Calculated properties

Formula & Symmetry & System & Theory & S-wave velocity of the polycrystalline material [km/s] & θ$_{D}$^el [K] \\
\hline
Ti2PtNiSi2 & R3m & - & PBEsol & 3.360 & 449.4 \\
CdSnAsP & Ama2 & C2 order with 58% unlike pairs & PET-OMat-S (machine-learned potential) & 2.195 & 240.5 \\